Calculated properties

r2SCAN+rVV10 run on CuSn3As5 (space group Cm) finished: formation energy = 0.00 eV per atom
r2SCAN+U run on CaSmNiFeO6 (space group P-1) (remark: 4f moments left out) finished: magnetic moment = 0.50 μB per atom
r2SCAN+DMFT on the frontier bands at 600 K with U = 5 eV and J = 0.47 eV run on ordered Sr0.5Ca0.5VO3 (space group Pmc2_1), u: 5.0, j: 0.47, bands: r2scan, kelvin: 600 finished: instantaneous local moment along one axis by DMFT on the frontier bands = 1 μB
DFT (r2SCAN) run on MnGe2 (space group I4/mcm) finished: shear modulus = 66 GPa, Young's modulus = 158 GPa
DFT (r2SCAN) run on SrCaFeNbO6 (space group Cc), (111)-oriented surface finished: surface energy = 1.19 J/m²
DFT (r2SCAN) run on CaGa5Si3 (space group C2/m) finished: volume = 20.7 Å³ per atom
DFT (r2SCAN) run on Mg2Ni2H (space group Cmce) finished: bulk modulus = 97 GPa
r2SCAN+rVV10 run on Sc2SnSe5 (space group C2/m) finished: formation energy = -1.39 eV per atom
HSEsol run on Cs2RbNbSe4 (space group P2_12_12_1) finished: volume = 37.2 Å³ per atom
r2SCAN+rVV10 run on LiTi2Te4 (space group R-3m), (11-26) surface finished: surface energy = 0.49 J/m²
DFT (r2SCAN) run on SrRh2Ge4 (space group P4/mmm) (remark: the magnetic order is undecided) finished: magnetic moment = 0.00 μB per atom
r2SCAN+rVV10 run on Sc2Pd5Bi3 (space group Pc) finished: formation energy = -0.62 eV per atom